Computed values

At the rev-vdW-DF2//r2SCAN+rVV10 level, the removal of one surface atom as AlBr3(g) on hydroxylated α-Al2O3(1-102), with 4.1 terminal OH and 4.1 bridging OH per nm², after replacing 5.8 OH per nm² by Br (1.22 nm² surface cell) (remark: not checked against measurements; a rebuilt layer, which a real surface needn't reach; an upper bound; the starting surface has a lower form) shows an energy of removal at the most favourable site found, using surface ligands where any are needed of 4.00 eV.

At the HSE06 ΔSCF level, a Zr atom (bonded to 6 O at 2.05 to 2.26 Å and 1 Si at 2.83 Å; 4.0 Å from the defect's centre; 1.4 Å into the orthorhombic Hf0.5Zr0.5O2 from the interface) at an O vacancy with added H (charge -1; 0.3 Å into the amorphous SiO2 from the interface) in a stack of Hf₀.₅Zr₀.₅O₂ (orthorhombic, (100) orientation) on SiO₂ (amorphous) (remark: atoms' shifts narrowly missed their lab check; one small model of the interface; the alloy is an ordered stand-in; atoms move off their sites) shows a Zr 3d binding energy shift with respect to the same atom without the defect of -0.78 eV.

At the DFT (PBEsol) level, the band of the Ge-H stretch of GeH bonded to Ge and two Si (one mode per cell) at the reacting site after the step AsH3(g) → AsH2* + H* (at two bonded surface atoms (bare Ge and bare Ge)) on otherwise H-covered Si(110) (1.3 nm² cell) (remark: not checked against measurements; the product may have lower forms) shows a per-cell infrared absorption intensity for light polarized normal to the surface of 8.8 km/mol.

According to B3LYP-D4/C-PCM with no outer waters, [As(H₂SiO₄)(OH)₂]⁻(aq) (trigonal pyramidal, singlet, ligand bound by 1 O, protonated at O ×2; ligand, in any protonation state: silicate) has an As–O bond distance to the ligand of 1.805 Å, a smallest As–O bond length to a hydroxido ligand of 1.798 Å and a maximum As–OH bond distance of 1.843 Å.

At the DD-PBE0 on HSE06 geometries level, a nearest-neighbor Lu_Hf–Si_Hf pair in monoclinic HfO₂ (charge 0, spin 1/2, about C1 symmetry, nucleus: Hf with 7 O at 2.02 to 2.32 Å, 2.11 Å from the atom with the most spin) (remark: a lower, rearranged state exists; the isotropic part lacks core polarization) shows an isotropic hyperfine coupling constant of ¹⁷⁷Hf of -9.39 MHz and an axial part (A∥ − A_iso)/2 of the ¹⁷⁷Hf hyperfine tensor of 0.71 MHz.

According to r2SCAN meta-GGA, an In atom (bonded to 6 O; 2.82 Å from the defect) at an O vacancy with one H 2.3 Å away (charge -1; as H on metal; the missing O was bonded to 4 In; the metals nearest to the vacant site are Ga at 1.6 Å, In at 2.2 Å, In at 2.3 Å, In at 2.6 Å and In at 3.7 Å) in a-In-Ga-O (cation ratio In:Ga = 3:1) (remark: not checked against measurements; a learned potential made the glass; it may ionize in a larger cell; metals trap two of the electrons, and in HSE06 such forms are almost never as stable as charge +1; without the cell's charged background, about 0.2 eV higher per unit of positive charge; with the core hole its sign may differ) has an initial-state In 1s core-level shift (CLS) from the mean In binding energy in the defect-free film of -0.67 eV and an initial-state indium 1s core-electron binding energy minus that of the same atom without the defect of 0.12 eV.

According to optB86b-vdW, a bilayer of BiTeCl (Te-Bi-Cl from the bottom) in AbC AbC stacking (stacking written from the bottom layer up, anion sites capitalized) (remark: not checked against measurements; sensitive to the choice of valence shells) has a distance from the top atomic plane of the lower layer to the bottom atomic plane of the upper layer of 2.960 Å.

At the transition-state theory on PBEsol with r2SCAN+rVV10's prefactor level, a single Au adatom on Rh(100) (remark: the same calculation in r2SCAN+rVV10 missed its lab check on barriers) shows a single-path hopping rate in the most favorable direction at 25 °C of 22 s⁻¹, a single-path hopping rate in the most favorable direction at 100 °C of 3500 s⁻¹, a single-path hopping rate in the most favorable direction at 250 °C of 1.1e+06 s⁻¹ and a single-path hopping rate in the most favorable direction at 400 °C of 2.7e+07 s⁻¹.

At the harmonic transition-state theory on optB88-vdW//rev-vdW-DF2 level, the decomposition of adsorbed MoF₅ to adsorbed MoF₄ and adsorbed F on silicon-terminated Mo₃Si(110) with 17.7 preadsorbed silicon atoms per square nanometer (surface cell area 1.35 nm²) (remark: the same calculation in rev-vdW-DF2 missed its lab check on clean surfaces' barriers; the surface itself rearranges; the barrier may be too high, as the path starts above the reactants' lowest state; the search may have missed a lower arrangement of the layer; the barrier may be too low, as DFT didn't follow the whole path) shows a log₁₀ of the forward rate constant kf (s⁻¹) at 200 °C of 9.0, a log₁₀ of the forward rate constant kf (s⁻¹) at 300 °C of 9.6, a log₁₀ of the forward rate constant kf (s⁻¹) at 400 °C of 10.1 and a log10 of the reverse reaction rate per site in s⁻¹ at unit coverages and 300 °C of 4.0.

According to HSE06 on r2SCAN geometries, an O atom (bonded to 3 In at 2.01 to 2.10 Å) in a-In-Zn-O (cation ratio In:Zn = 1:1) (pristine structure from quench run 7) (remark: such values missed their lab check; a learned potential made the glass) has a ¹⁷O quadrupole coupling C_Q (eQV_zz/h) of 6.09 MHz.

According to harmonic transition-state theory on RPBE//rev-vdW-DF2, *H₂O → *OH + *H on Mo(321) predosed with fluorine to 10.8 atoms nm⁻² (surface cell area 1.11 nm²) (remark: the barrier may be too high, as the path starts above the reactants' lowest state; the layer rearranges into a higher form than its reference, and a lower one may exist) has a log₁₀ of the forward rate constant kf (s⁻¹) at 200 °C of 4.0, a log₁₀ of the forward rate constant kf (s⁻¹) at 300 °C of 5.4, a log₁₀ of the forward rate constant kf (s⁻¹) at 400 °C of 6.4, a log10 of the reverse reaction rate per site in s⁻¹ at unit coverages and 300 °C of 1.9 and a log10(sr) at 300 °C, with sr the reactive sticking coefficient without blocking by the layer of -10.6.

According to DFT (PBEsol), GeTe in R3m (polar rhombohedral structure, in biaxial tension in (0001), equal strains in the plane, free along its normal) (remark: not checked against measurements; in r2SCAN an instability sets in before the peak) has a theoretical strength σth under biaxial loading (first maximum of true stress vs. strain) of 7.21 GPa and a biaxial engineering strain ε_peak corresponding to the peak stress of 16 %.

According to HSE06 hybrid DFT, a nearest-neighbor W_Hf–Vac_Zr pair in ordered Hf₀.₅Zr₀.₅O₂ in Pc (polar orthorhombic phase, Hf and Zr in alternate (001) planes, charge -1, spin 1/2, about C1 symmetry, nucleus: Hf with 7 O at 2.01 to 2.29 Å, 2.12 Å from the atom with the most spin) (remark: this charge is never the stable one; the isotropic part lacks core polarization) has an isotropic hyperfine coupling constant of ¹⁷⁷Hf of -22.6 MHz and an axial part (A∥ − A_iso)/2 of the ¹⁷⁷Hf hyperfine tensor of -0.68 MHz.

At the HSE06 on r2SCAN+rVV10 geometries level, P42/nmc tetragonal HfO₂, Ca on 6.25% of cation sites, compensating O vacancies on 3.12% of O sites (epitaxially strained to the (111) plane of the polar phase at 0% biaxial strain, in its own lowest-energy orientation, single Hf₃₀Ca₂O₆₂ SQS) (remark: not checked against measurements; the tetragonal cell is distorted, and is tetragonal only on average) shows an E_HOMO − E_HOMO(polar Pca2_1 film), anion-aligned of -0.02 eV and a CBM position referenced to the CBM of the polar Pca21 film, using anion alignment of 0.63 eV.

According to DD-RSH-CAM, Pᵢ in zinc-blende ZnS in F-43m (remark: a lower state may be missing; a further charge may be stable; this method missed its lab check) has an upper limit of the stable charge-state range of 3 e and a lowest stable defect charge state of -1 e.

At the r2SCAN meta-GGA level, a Zn atom (bonded to 5 O; 3.61 Å from the defect) at an O vacancy holding one H (charge +1; as H on metal; the missing O was bonded to 1 Ga and 3 Zn; nearest metals Zn at 1.8 Å, Zn at 1.9 Å, Zn at 2.8 Å, Ga at 3.0 Å and Zn at 3.2 Å) in a-Ga-Zn-O (cation ratio Ga:Zn = 1:2) (remark: such values missed their lab check; a learned potential made the glass; includes a lasting rearrangement of the glass) shows a C_Q(⁶⁷Zn) of 14.7 MHz and a ηQ of 0.36.

According to r2SCAN ΔSCF on r2SCAN+rVV10 geometries, a C atom (bonded to 2 H, O and C; one of 3 alike) of intact adsorbed (3-aminopropyl)triethoxysilane on F/a-SiO₂ at 4.1 F atoms nm⁻² (θ = 0.69 nm⁻²) (remark: not checked against measurements; one small patch, and a learned potential made the glass; the surface is metastable, as it has a lower form) has a core-level C 1s binding-energy shift (relative to C bonded to 2 H, O and C in gaseous APTES) of 0.61 eV, an initial-state part of the C 1s shift (relative to C bonded to 2 H, O and C in gaseous APTES) of 1.17 eV and a final-state (screening) part of the C 1s shift (relative to C bonded to 2 H, O and C in gaseous APTES) of -0.56 eV.

At the rev-vdW-DF2 level, CHCHCCHCHCHC on a NiSi(010) surface terminated by both Ni and Si atoms (indexed with b < a < c) (remark: this method missed its lab check; the surface itself rearranges) shows a formation energy w.r.t. CH₄(g) + H₂(g) of 6.48 eV.

At the rev-vdW-DF2 on r2SCAN+rVV10 geometries level, one Ar atom in a-LaAlO₃ (at one cell's bottleneck, in a ring of 1 Al, 4 La and 5 O atoms, centred 1.65 Å from the nearest atom of the undisturbed glass, closest contact Ar to O 2.60 Å) (remark: not checked against measurements; a learned potential made the glass; bonds of the glass change) shows an activation energy for permeation, from the gas phase to the top of the easiest path through the glass of 2.79 eV and a migration barrier from the lowest-energy site to the highest saddle point on the most favorable path through the glass of 1.87 eV.

According to r2SCAN meta-GGA, a Si dangling bond (backed by three C) near the interface of Al2O3 on 4H-SiC(0001) (0.8 Å into the 4H-SiC from interface 1, the Si face, (0001), of 4H-SiC against Al2O3, total charge 0, reaction: Si• + HCl → Si-Cl + H) (remark: one path at one site in one model; a doubtful saddle; no saddle lies above both ends; not checked against measurements) has a ΔETS vs. DB⁰ + HCl(g) of 0.96 eV.

According to PBEsol on HSE06 geometries, F on C's site next to Sc on Si's site in 4H-SiC in P63mc (4H polytype, charge -1, spin 1/2, on the hexagonal site of Si and the quasi-cubic site of C, about Cs symmetry, nucleus: C with 4 Si at 1.84 to 1.90 Å, 3.55 Å from the atom with the most spin, mean of 2 alike) has an A_iso(¹³C) of 8.63 MHz, a dipolar part of the ¹³C hyperfine interaction, (A∥ − A_iso)/2 of 2.30 MHz and a Voronoi atomic spin population ρ of 0.025 electrons.

According to rev-vdW-DF2, the band of the rock of CH3 bonded to N (the highest in wavenumber of 3 such; one mode per cell) at the reacting site before the step NMe2* + H* → HNMe2 (earlier: HNMe2 dissociates at a bond to H) on clean Ir(111) (cell area 1.0 nm²) (remark: not checked against measurements) has a per-cell infrared absorption intensity for light polarized normal to the surface of 1.2 km/mol.

According to HISS, an O vacancy near the interface of amorphous ZrO2 on amorphous Al2O3 (5.2 Å into the amorphous Al2O3 from interface 1, at a site bonded to 3 Al) (remark: one site in one model; a metastable level in HSE06; a nearby site is lower; a lower state of another sort isn't counted; a lower structure may be missing; the same calculation in HSE06 missed its lab check) has a +2/+1 trap level above the valence band edge of amorphous ZrO₂ of 3.42 eV.

According to TASK on r2SCAN+rVV10 geometries, a shorted capacitor of tetragonal (P4mm) PbZr0.5Ti0.5O3 (001) between Ir(001) electrodes (16 cation planes thick, ending in (Zr,Ti)O2 below and PbO above, ordered alloy, fcc Ir strained to fit the film, abrupt single-domain model, polarized away from the top interface) (remark: not checked against measurements; a band edge is near the Fermi level in r2SCAN+rVV10, so carriers may spill into the film) has an out-of-plane electric field E_film (negative if opposed to the polarization P) of -4.4 MV/cm.